compound  symmetry  case  functional  result
ScAl2N3  Cm  -  DFT (r2SCAN)  lattice constant a 11.67 Å; lattice constant b 3.238 Å; lattice constant c 7.621 Å
NbAu2Ag  -  thin (110)-oriented layer, thickness t ≈ 8 Å  DFT-PBEsol  lattice constant a 4.076 Å; lattice constant b 8.166 Å; mean distance to the nearest neighbour 2.813 Å; height between the outermost atoms 6.153 Å
Mg6SiO8  Fm-3m  Al_Mg, substituted fraction x = 1/12  DFT (r2SCAN)  lattice constant a 8.349 Å; mean distance from the doped site to its 6 nearest neighbours 1.999 Å; change in volume per atom 1.539 %
Ba2SiSe4  Ama2  -  DFT (r2SCAN)  lattice constant a 10.61 Å; lattice constant b 11.03 Å; lattice constant c 7.732 Å
ordered CaZn2Ga1.5Al0.5  C222  -  DFT (r2SCAN)  lattice constant a 5.842 Å; lattice constant b 5.856 Å; lattice constant c 10.97 Å
Pt5Ni2Si  Pbam  -  DFT (r2SCAN)  lattice constant a 5.359 Å; lattice constant b 10.41 Å; lattice constant c 3.976 Å
Pb2TaRuO6  R-3  Ga_Pb, substituted fraction x = 1/6  DFT (r2SCAN)  lattice constant a 5.653 Å; lattice constant c 13.77 Å; mean distance from the doped site to its 12 nearest neighbours 2.849 Å; change in volume per atom -0.776 %
TaPd  P4/nmm  Bi substituting for Ta, 1 in 16  DFT (r2SCAN)  lattice constant a 3.297 Å; lattice constant c 6.090 Å; mean distance from the doped site to its 14 nearest neighbours 3.035 Å; change in volume per atom 0.970 %